compound, space group, case, theory, result
orthorhombic ScMg2, Cmcm, -, r2SCAN, D_calc 2.22 g/cm3; energy above the lowest-energy combination of other phases 74 meV atom⁻¹; cohesive energy 2.44 eV/atom; total DOS at the Fermi energy 0.72 per eV per atom
"(Be, O)-codoped GaSe (10^16.6 and 10^16 cm⁻³, respectively) grown at 900 °C and an anion share of 1", -, -, r2SCAN, log10 hole carrier concentration (cm-3) 16.15; log₁₀(compensating charge density/cm⁻³) 14; μ − μ_sat 0.256 eV
HfBe2, P6/mmm, (0001) surface, r2SCAN, E_surf 2.49 J m-2
rhombohedral BiSb, R3m, -, r2SCAN+rVV10, formation energy from the elements -0.01 eV/atom
Au3InPb, P21/c, -, r2SCAN, D_calc 13.40 g/cm3; energy above the lowest-energy combination of other phases 30 meV atom⁻¹; cohesive energy 3.23 eV/atom; total DOS at the Fermi energy 0.35 per eV per atom
hexagonal Pd6Ge2P, P-6, -, r2SCAN, cell volume per atom 14.8 Å^3/atom
monoclinic TlSbO2, C2/m, (100) slab, band alignment in G0W0 (on r2SCAN's bands), G0W0 ionization potential of the most stable surface 5.68 eV; electron affinity χ at the G_0W_0 level 2.57 eV
Sc2Ni2SnSb, P-4m2, -, r2SCAN, cell volume per atom 19.0 Å^3/atom
tetragonal Ti2Ir3Au, P4/nmm, (001) slab, r2SCAN, E_surf 1.19 J m-2
monoclinic Li6SnGe2O9, C2/m, -, r2SCAN, cell volume per atom 8.9 Å^3/atom
trigonal Cs2CuRhF6, P-3m1, -, r2SCAN, computed minimum direct energy gap 0.66 eV
rock-salt SrSe, Fm-3m, -, r2SCAN, shear modulus μ 30 GPa; modulus of elasticity 73 GPa